crystal & space group & method & compression modulus [GPa] \\
\hline
LaIrAl$_{5}$ & No. 123 & r2SCAN meta-GGA & 96 \\
CaY$_{2}$In$_{3}$ & No. 123 & r2SCAN meta-GGA & 52 \\
spinel HgCr$_{2}$S$_{4}$ & - & r2SCAN meta-GGA & 89 \\
MnRuPtZn & F-43m & r2SCAN meta-GGA & 198 \\
CuNb2Se4S2 & C2/m & r2SCAN+rVV10 & 41 \\
Ca$_{3}$CoN$_{3}$ & No. 176 & r2SCAN meta-GGA & 85 \\
strontiohurlbutite (SrBe$_{2}$(PO$_{4}$)$_{2}$) & - & r2SCAN meta-GGA & 85 \\
C14H14ClN & P-1 & r2SCAN+rVV10 & 12 \\
SmTiGe & No. 129 & r2SCAN meta-GGA & 84 \\
LaAgO & P4/nmm & r2SCAN meta-GGA & 63 \\
ordered Ba$_{0.5}$Ca$_{0.5}$Pd$_{2}$Sn & No. 187 & r2SCAN meta-GGA & 54 \\
ordered YCuSn$_{0.5}$Ge$_{0.5}$ & No. 156 & r2SCAN meta-GGA & 90 \\
La4Ni2Ag3 & P2/m & r2SCAN meta-GGA & 55 \\
Sr2MnGe2OS6 & P-421m & r2SCAN meta-GGA & 46 \\
BaAgInSe3 & P21/m & r2SCAN+rVV10 & 43 \\
CaYMgAl & No. 216 & r2SCAN meta-GGA & 45 \\